Calculated properties

aqueous cleavage of the Si-O bond of Si(OCH3)2(CH2OC(O)(CH2CH2CH3))-OCH3 by acid hydrolysis with H3O⁺, with 3 extra explicit water molecules and 1 M etchant, via an associative route
functional: r²SCAN-D4/SMD//B3LYP-D4
remark: this method missed its lab check; probably too high, as the hydronium must stay beside the bond
ΔG of the product complex vs. separated reactants (25 °C): 13.4 kJ/mol

dangling bond on Si back-bonded to one Ge, one O and one Si near the interface between SiO<sub>2</sub> and Si<sub>0.5</sub>Ge<sub>0.5</sub>(001) strained to the Si lattice, 0.7 Å into the Si0.5Ge0.5 from interface 2, total charge -1, reaction: Si-H + H in a bond of the channel → bare Si + H2
functional: r2SCAN
remark: one path at one site in one model; the bonds that change differ from those named; the same calculation in HSE06 missed its lab check
forward reaction barrier: 1.13 eV

amorphous Ga-Zn oxide (Ga:Zn = 1:1), O atom (bonded to 2 Ga and 1 Zn; 1.90 Å from the defect) at interstitial H (charge +1; as a hydroxyl; nearest metals Zn at 2.4 Å, Zn at 2.4 Å, Zn at 2.6 Å, Ga at 2.7 Å and Zn at 2.7 Å)
functional: r2SCAN
remark: not checked against measurements; a learned potential made the glass; includes a lasting rearrangement of the glass; without the cell's charged background, about 0.2 eV higher per unit of positive charge; with the core hole its sign may differ
initial-state O 1s binding energy relative to the average for oxygen in the defect-free film: 0.64 eV
initial-state oxygen 1s core-electron binding energy minus that of the same atom without the defect: 0.35 eV

β-Si<sub>3</sub>N<sub>4</sub>(10-10) surface with 4.5 NH<sub>2</sub> groups and 4.5 NH groups per nm², etch step (*N)3Si(OH) + H2O(g) → (*N)2Si(OH)2 + *NH (H2O breaking the Si-N back bond, with a neighbouring group of the surface as the proton's relay), A<sub>cell</sub> = 1.32 nm²
functional: transition-state theory on RPBE//r²SCAN+rVV10
remark: r2SCAN+rVV10 missed its lab check on barriers
log₁₀ of the barrier-crossing rate (s⁻¹ per free site) from the gas phase at 25 °C and 1 Torr: -41.4
log₁₀ of the barrier-crossing rate (s⁻¹ per free site) from the gas phase at 250 °C and 1 Torr: -23.0
log₁₀ of the barrier-crossing rate (s⁻¹ per free site) from the gas phase at 600 °C and 1 Torr: -13.1
log base 10 of the per-second reaction rate constant of the adsorbed species at 25 °C: -33.6

bixbyite yttrium oxide, (Ge<sub>Y</sub>–Si<sub>Y</sub>) defect complex, charge +1, spin 1/2, on the Y site with 6 O at a mean 2.28 Å and the Y site with 6 O at a mean 2.28 Å, about C1 symmetry, nucleus: O with 3 Y at 2.17 to 2.24 Å, 2.59 Å from the atom with the most spin, the lower in isotropic coupling's size of 2 such
functional: HSE06
remark: this charge is never the stable one
N<sub>p</sub>↑ − N<sub>p</sub>↓ in the atom's PAW sphere: 0.049 electrons

AlZr<sub>3</sub> (Pm-3m), (N<sub>i</sub>–V<sub>Zr</sub>) defect complex
functional: r2SCAN
remark: not checked against measurements
formation energy above that of the most favorable N site, at the Zr-rich extreme where the formation energy of a native defect falls to zero: 2.39 eV
formation energy above that of the most favorable N site, at the Al-rich extreme where the formation energy of a native defect falls to zero: 1.96 eV
relative formation energy of N (most stable site = 0) at chemical potentials midway between the two limits: 2.18 eV

second transition state in the aqueous cleavage of the Si-O bond of Si(OSiH3)(OH)2-OH (a cluster model of SiO2) by OH⁻, 3 further explicit waters, etchant at 1 mol/L, associative path; at this point: Si-O breaks and H transfer
functional: B3LYP-D4/C-PCM
Si–O_LG distance (LG: leaving group): 2.357 Å
magnitude of the unstable-mode frequency: 197 cm-1

amorphous HfO<sub>2</sub> film on amorphous InGa<sub>3</sub>Zn<sub>2</sub>O<sub>8</sub>, O atom (bonded to 1 Si at 1.62 Å, 1 Ga at 2.16 Å and 1 In at 2.18 Å; bonded to the added Si; 2.5 Å into the amorphous InGa3Zn2O8 from the interface) at Si on Ga's site with added H (charge +2; 1.8 Å into the amorphous InGa3Zn2O8 from the interface) in a stack
functional: r²SCAN ΔSCF on HSE06 geometries
remark: atoms' shifts narrowly missed their lab check; one small model of the interface; includes a wider rearrangement of the stack
defect-induced shift in the O 1s binding energy of the same atom: 1.18 eV

the gas-phase ion-pair formation e⁻ + Co(MeCp)(chd) → Co(MeCp)⁻ + chd⁺ + e⁻, chd: 1,3-cyclohexadiene
functional: B2GP-PLYP-D3(BJ)//ωB97X-D3(BJ)
remark: not checked against measurements; the double hybrid and the other functionals disagree
0 K thermochemical threshold energy: 10.91 eV

luzonite Ga<sub>0.75</sub>Al<sub>0.25</sub>As (P-43m), vanadium dopant on an aluminum site, ordered alloy
functional: r²SCAN with HSE06 band edges
remark: such peaks were too low in GaN; this method missed its lab check on levels
PL peak position for radiative hole capture by the -1 charge state: 1.33 eV

amorphous Ga-Zn oxide (Ga:Zn = 1:5), O atom (bonded to 4 Zn; 2.69 Å from the defect) at interstitial H (charge -1; as a hydroxyl; nearest metals Zn at 2.4 Å, Zn at 2.6 Å, Zn at 2.7 Å, Zn at 2.7 Å and Zn at 2.7 Å)
functional: LAK on r²SCAN geometries
remark: such values missed their lab check; a learned potential made the glass; metals trap two of the electrons, and in HSE06 such forms are almost never as stable as charge +1; includes a lasting rearrangement of the glass
¹⁷O NMR quadrupolar coupling parameter C_Q: 3.20 MHz

SiMe3(NMe2) adsorbed on AlN(0001), with OH on three in four of the top Al atoms and H2O on the rest, adsorbed without dissociation, 1.00/nm²
functional: r²SCAN+rVV10
remark: the slab has an unscreened polarization field; the surface is metastable, as it has a lower form
shortest H-bond distance r(H···N), surface O-H donor: 2.02 Å
largest change in silicon-nitrogen bond length on adsorption: 0.031 Å
largest change in carbon-nitrogen bond length on adsorption: 0.015 Å

4H-SiC(0001):OH (1 OH per top Si), band of the Si-O stretch of OH bonded to Mo and Si (2 modes per cell) at the reacting site after the step O-H* + MoO2Cl2 → O-MoO2Cl* + HCl, 1.0 nm² per periodic cell
functional: rev-vdW-DF2
remark: an idealized termination; the product may have lower forms
average length of the stretching bonds: 1.694 Å

gaseous Ta(NEt2), name: (diethylamido)tantalum
functional: binary-encounter-Bethe (BEB) theory on G0W0 levels//ωB97X-D3(BJ)
remark: not checked against measurements
total electron ionization (EI) cross-section maximum: 22.1 Å²
energy of the electron-impact ionisation cross-section maximum: 64 eV

an extra B atom in amorphous Ru46W28N26, relaxed from the largest voids, mean over sites
functional: RPBE on r²SCAN geometries
remark: not checked against measurements; a learned potential made the glass
solution energy with bulk boron as the reference state: -0.58 eV

GaN(0001), with NH2 on three in four of the top Ga atoms and NH3 on the rest, C atom (in C5HF6O2, which has no bond to the surface; bonded to O and 2 C; one of 2 alike) of reacted hexafluoroacetylacetone (enol) (split into C5HF6O2 (with no bond to the surface) and H (on N)), coverage 0.95 per nm²
functional: r²SCAN on r²SCAN+rVV10 geometries
remark: the slab has an unscreened polarization field; other products may be lower
Bader atomic charge q(C) in the electronic ground state: 0.81 e
Bader charge of C with the core hole (hole charge included): -0.27 e
screening electrons gained by the adsorbate with the core hole (Bader count, which overstates charge transfer): 0.09

alpha-alumina, (C<sub>O</sub>–Mg<sub>Al</sub>) defect complex, Q = -1, S = 1, ~C1
functional: DD-PBE0 on HSE06 geometries
net unpaired spin on all aluminum atoms combined: 0.14 electrons
net unpaired spin on all carbon atoms combined: 1.49 electrons
net unpaired spin on all magnesium atoms combined: 0.06 electrons
net unpaired spin on all oxygen atoms combined: 0.32 electrons

amorphous In-Ga oxide (In:Ga = 3:1), O atom (bonded to 2 In and 1 Ga; 3.99 Å from the defect) at an O vacancy (charge +2; the missing O was bonded to 3 In and 1 Ga; nearest metals In at 2.2 Å, Ga at 2.2 Å, In at 2.3 Å, In at 2.5 Å and In at 3.3 Å)
functional: r2SCAN
remark: not checked against measurements; a learned potential made the glass; the structure isn't a minimum in HSE06; without the cell's charged background, about 0.2 eV higher per unit of positive charge; with the core hole its sign may differ
initial-state O 1s binding energy relative to the average for oxygen in the defect-free film: 0.26 eV
initial-state oxygen 1s core-electron binding energy minus that of the same atom without the defect: 0.18 eV

zinc blende Zn<sub>0.67</sub>Mg<sub>0.33</sub>O doped with In on 4.17% of cation sites, charge-compensated by cation vacancies on 2.08% of cation sites, 0 GPa, Zn<sub>29</sub>Mg<sub>16</sub>In<sub>2</sub>O<sub>48</sub> quasirandom supercell, single configuration
functional: r2SCAN
remark: not checked against measurements
lattice parameter a: 4.576 Å

hydroxylated (101) face of α-cristobalite SiO<sub>2</sub> with 4.9 OH nm⁻² present as single silanols, band of the C-C stretch of CH bonded to two C and Ru (the lower in wavenumber of 2 such; one mode per cell) at the reacting site after the step O-H* + RuCpEt(CO)2 → O-Ru(C5H5)(CO)2* + C2H6, 1.6 nm² per periodic cell
functional: rev-vdW-DF2
remark: not checked against measurements; the product may have lower forms
IR intensity per cell from the dynamic dipole normal to the surface: 1.4 km/mol

aqueous cleavage of the Ge-Si bond of Ge(OH)-Si at a corner of a ten-atom cage cut from silicon and capped with H, as on a (111) face, with Si elsewhere (a cluster model of SiGe) by OH⁻, with 3 extra explicit water molecules and 1 M etchant, via an associative route
functional: ωB97M-V/SMD//B3LYP-D4
remark: this method missed its lab check; ωB97M-V's barriers for Ge and SiGe are far above those from measured etch rates
maximum Gibbs energy rise from the reactants or any minimum to a later transition state at 25 °C: 97.1 kJ/mol
decadic logarithm of the Eyring–Polanyi rate per bond in s⁻¹ at 25 °C with etchant at 1 mol dm⁻³: -4.2
log10 of the bimolecular Eyring rate constant per bond (L mol⁻¹ s⁻¹, 25 °C, dilute limit): -4.2

the reaction Al(hfac)* → Al* + hfac* on Al-terminated θ-CuAl2(001) precovered with 8.2 F per nm², 1.83 nm² cell, hfac: hexafluoroacetylacetonate
functional: r²SCAN+rVV10//rev-vdW-DF2
remark: this method puts whole depositions too far uphill; the surface itself rearranges; the layer rearranges into a lower form than its reference; an adsorbed state may be short-lived; may include a further rebuilding of the surface
surface reaction energy ΔE, each adsorbate in its own cell: -0.02 eV

near-interface interstitial H atom in the SiO<sub>2</sub>-on-GaN(1-100) stack, depth of 0.9 Å in amorphous SiO<sub>2</sub> from interface 2, 1 O neighbor(s) in charge state +1, 1 Si neighbor(s) in charge state -1
functional: HSE06
remark: one site in one model; shallow levels aren't counted; its depth differs with its charge
stable charge state at the VBM of GaN: 1 e
stable charge state for the Fermi level at the GaN conduction band minimum: -1 e

clean Mo(110), band of the C-H stretch of CH3 bonded to C (the lower in wavenumber of 2 such; one mode per cell) at the reacting site after the step ZnEt2 → ZnEt* + Et*, 1.1 nm² per periodic cell
functional: rev-vdW-DF2
remark: the product may have lower forms
average length of the stretching bonds: 1.165 Å

barium and tantalum co-doped HfO<sub>2</sub>, monoclinic P21/c polymorph, 6.25% and 12.5% of cation sites respectively, 0 GPa, Hf<sub>26</sub>Ta<sub>4</sub>Ba<sub>2</sub>O<sub>64</sub> quasirandom supercell, single configuration
functional: r²SCAN+rVV10
remark: not checked against measurements
B<sub>H</sub>: 194 GPa
shear modulus (Voigt–Reuss–Hill average): 75 GPa

adsorbate-free monoclinic HfO<sub>2</sub>(001) surface, ordered monolayer of the alcohol C10H5F17O (R-OH → RO* + H*, R = 1H,1H,2H,2H-perfluorodecyl, H* on a surface anion), areal density 1.9 nm⁻², 1-molecule supercell
functional: BEEF-vdW on rev-vdW-DF2 geometries
remark: this kind of calculation missed its lab check; such changes were mostly too negative; the surface may rebuild to a lower form; the reference surface relaxed to a lower form
ΔWF upon coating (vacuum-level offset, band bending not included): -0.56 eV

amorphous indium gallium oxide with an atomic In:Ga ratio of 2:1, O atom (bonded to 1 In and 3 Ga; 2.87 Å from the defect) at an O vacancy (charge 0; the missing O was bonded to 1 In and 2 Ga; nearest metals Ga at 1.7 Å, Ga at 2.0 Å, In at 2.4 Å, In at 2.9 Å and Ga at 3.7 Å)
functional: LAK on r²SCAN geometries
remark: such values missed their lab check; a learned potential made the glass; it may ionize in a larger cell
¹⁷O NMR quadrupolar coupling parameter C_Q: 2.11 MHz

non-crystalline In–Ga–Zn oxide with [In]:[Ga]:[Zn] = 4:2:3, In atom (bonded to 4 O; to 5 O without the defect; 2.38 Å from the defect) at an O vacancy with one H 3.5 Å away (charge -1; as H on metal; the missing O was bonded to 3 In and 1 Zn; the metals nearest to the vacant site are In at 1.9 Å, In at 2.2 Å, In at 2.2 Å, In at 2.4 Å and Zn at 2.9 Å)
functional: HSE06 on r²SCAN geometries
remark: such values missed their lab check, which had only other elements; a learned potential made the glass; it may ionize in a larger cell; metals trap two of the electrons, and in HSE06 such forms are almost never as stable as charge +1
¹¹⁵In quadrupolar coupling constant C_Q: 177 MHz

diamond cubic Si (Fd-3m), Zn on Si's site next to interstitial Co, charge -1, spin 1, about C3v symmetry, nucleus: Co with 1 Zn at 2.40 Å and 9 Si at 2.48 to 2.78 Å, part of the defect and with the most spin
functional: r²SCAN on HSE06 geometries
remark: not checked against measurements
C<sub>Q</sub>(⁵⁹Co): 5.17 MHz

2H-molybdenum disulfide (P6<sub>3</sub>/mmc), Au<sub>i</sub> center
functional: HSE06
remark: a lower state may be missing; a charge may not be stable; this method missed its lab check
lower limit of the stable charge states: -1 e

Ni-terminated δ-Ni<sub>2</sub>Si(100) (axes b < a < c) precovered with 9.6 O per nm² with adsorbed atomic Cl, slab cell with a surface area of 1.05 nm²
functional: optB88-vdW//rev-vdW-DF2
remark: the same calculation in rev-vdW-DF2 missed its lab check on clean surfaces; the surface itself rearranges; the layer rearranges into a lower form than its reference; may include a further rebuilding of the surface
binding energy to the surface (negative if bound): -3.28 eV
ΔE<sub>ads</sub> relative to the clean surface (positive = weaker adsorption): 0.23 eV

SnO<sub>2</sub> glass, reaction Sn-O + H2O → Sn-OH + H-O of one molecule with one Sn-O bond, scission of a representative 2.05 Å bond, with 6 O around the attacked tin and 3 Sn around the leaving oxygen, whose other bonds lie 102° and 130° from it
functional: PBE0-D3(BJ) on r²SCAN+rVV10 geometries
remark: a learned potential made the glass; the attacked bond doesn't fully break
computed E<sub>g</sub>(Γ) at the transition state: 2.94 eV
computed E<sub>g</sub> (supercell, Γ, product state): 3.21 eV